At the SevenNet-0 (machine-learned potential) level, rhombohedral Cu3SbTeS3 (R3m, No. 160) shows a transverse sound velocity vt of the polycrystalline aggregate of 1.198 km s⁻¹ and a ΘD (elastic) of 144.9 K.
At the GGA-PBEsol level, orthorhombic ZrB (Cmcm, No. 63) shows a transverse sound velocity vt of the polycrystalline aggregate of 4.483 km s⁻¹ and a ΘD (elastic) of 623.9 K.
At the SevenNet-0 (machine-learned potential) level, orthorhombic ThCa2Te3S (Amm2, No. 38) shows a transverse sound velocity vt of the polycrystalline aggregate of 1.741 km s⁻¹ and a ΘD (elastic) of 175.7 K.
At the MACE-MPA-0 (machine-learned potential) level, tetragonal ordered Ta0.5Nb0.5W0.5Mo0.5 (I4/mmm, No. 139) shows a transverse sound velocity vt of the polycrystalline aggregate of 2.470 km s⁻¹ and a ΘD (elastic) of 322.1 K.
At the GGA-PBEsol level, monoclinic ordered Sn0.5Si0.5SSe (C2, No. 5) shows a transverse sound velocity vt of the polycrystalline aggregate of 1.701 km s⁻¹ and a ΘD (elastic) of 188.7 K.
According to GGA-PBEsol, trigonal Al3N2P (P31m, No. 157) has a transverse sound velocity vt of the polycrystalline aggregate of 5.059 km s⁻¹ and a ΘD (elastic) of 708.9 K.
At the PET-MAD-S 1.6 (machine-learned potential) level, monoclinic ordered Sr2.5Ca0.5Ga2As4 (C2, No. 5) shows a transverse sound velocity vt of the polycrystalline aggregate of 2.420 km s⁻¹ and a ΘD (elastic) of 268.5 K.
At the r²SCAN level, orthorhombic AlNi (Pmmn, No. 59) shows a transverse sound velocity vt of the polycrystalline aggregate of 3.521 km s⁻¹ and a ΘD (elastic) of 514.0 K.
At the GGA-PBEsol level, Sc2Ga3AlN6 (Cmmm) shows a transverse sound velocity vt of the polycrystalline aggregate of 5.043 km s⁻¹ and a ΘD (elastic) of 773.5 K.
At the PET-OMat-S (machine-learned potential) level, Ba3Pt3Al2ZnIn3 (Cm) shows a transverse sound velocity vt of the polycrystalline aggregate of 1.608 km s⁻¹ and a ΘD (elastic) of 178.1 K.
At the MACE-MPA-0 (machine-learned potential) level, orthorhombic Ag2Au3Ni3 (Fmm2, No. 42) shows a transverse sound velocity vt of the polycrystalline aggregate of 1.623 km s⁻¹ and a ΘD (elastic) of 219.0 K.
At the PET-OMAD-S (machine-learned potential) level, orthorhombic Al3W3Nb2TaTi3 (Cmm2, No. 35) shows a transverse sound velocity vt of the polycrystalline aggregate of 2.687 km s⁻¹ and a ΘD (elastic) of 353.7 K.
At the PET-MAD-S 1.6 (machine-learned potential) level, orthorhombic Rh2MgCaN2 (Fmmm, No. 69) shows a transverse sound velocity vt of the polycrystalline aggregate of 3.119 km s⁻¹ and a ΘD (elastic) of 428.4 K.
According to PET-OMAD-S (machine-learned potential), orthorhombic MgCs2IBr3 (Immm, No. 71) has a transverse sound velocity vt of the polycrystalline aggregate of 1.316 km s⁻¹ and a ΘD (elastic) of 129.7 K.
According to GGA-PBEsol, orthorhombic ordered SrTe0.25Se0.75 (Pmmm, No. 47) has a transverse sound velocity vt of the polycrystalline aggregate of 2.386 km s⁻¹ and a ΘD (elastic) of 249.7 K.
According to HSE, trigonal Co3Fe2Si (P-3m1, No. 164) has a transverse sound velocity vt of the polycrystalline aggregate of 3.958 km s⁻¹ and a ΘD (elastic) of 582.5 K.
According to EAM (force field), orthorhombic Ti3W6AlTa2 (Imm2, No. 44) has a transverse sound velocity vt of the polycrystalline aggregate of 2.566 km s⁻¹ and a ΘD (elastic) of 333.5 K.
According to optPBE-vdW, monoclinic ordered NaInSe0.5Te1.5 (C2, No. 5) has a transverse sound velocity vt of the polycrystalline aggregate of 1.187 km s⁻¹ and a ΘD (elastic) of 119.3 K.
According to GGA-PBEsol, orthorhombic MoRuNb2 (Pmmm, No. 47) has a transverse sound velocity vt of the polycrystalline aggregate of 3.066 km s⁻¹ and a ΘD (elastic) of 407.8 K.
At the GGA-PBEsol level, Li2InYSe4 (P2/m) shows a transverse sound velocity vt of the polycrystalline aggregate of 2.342 km s⁻¹ and a ΘD (elastic) of 277.3 K.
According to DFT-LDA, tetragonal BeTe (P42/mnm, No. 136) has a transverse sound velocity vt of the polycrystalline aggregate of 2.102 km s⁻¹ and a ΘD (elastic) of 248.4 K.
According to PET-OMAD-S (machine-learned potential), monoclinic Y6AsPSe4 (C2/m, No. 12) has a transverse sound velocity vt of the polycrystalline aggregate of 2.612 km s⁻¹ and a ΘD (elastic) of 306.1 K.
At the MACE-MPA-0 (machine-learned potential) level, triclinic ordered Ba1.5Sr0.5HfSe2S2 (P1, No. 1) shows a transverse sound velocity vt of the polycrystalline aggregate of 1.549 km s⁻¹ and a ΘD (elastic) of 161.4 K.
According to HSE, B2NP (Pmn21) has a transverse sound velocity vt of the polycrystalline aggregate of 8.235 km s⁻¹ and a ΘD (elastic) of 1317 K.